DFT results

With HSE06, we obtain for an oxygen-site vacancy in polar orthorhombic hafnium(IV) oxide in Pca21, orthorhombic (charge +1, spin 1/2, on the O site with 3 Hf at a mean 2.10 Å, about C1 symmetry, nucleus: Hf with 6 O at 2.01 to 2.22 Å, 3.95 Å from the atom with the most spin) (remark: hardly checked against measurements for such a metal; the electron may be partly the host's own; the orbital term is left out, and may be large; the isotropic part lacks core polarization) a principal ¹⁷⁷Hf hyperfine value (smallest in size) of 46.4 MHz, a principal ¹⁷⁷Hf hyperfine value (middle in size) of 48.1 MHz and a principal ¹⁷⁷Hf hyperfine value (largest in size) of 69.6 MHz.
Calculations on a vacancy of Hf in HfZrO4 in Pc (polar orthorhombic phase, Hf and Zr in alternate (001) planes, charge -3, spin 1/2, about C1 symmetry, nucleus: Hf with 7 O at 2.02 to 2.24 Å, 2.11 Å from the atom with the most spin) with HSE06 (remark: this charge is never the stable one; the isotropic part lacks core polarization) yield a principal ¹⁷⁷Hf hyperfine value (smallest in size) of -19.0 MHz, a principal ¹⁷⁷Hf hyperfine value (middle in size) of -21.7 MHz and a principal ¹⁷⁷Hf hyperfine value (largest in size) of -22.5 MHz.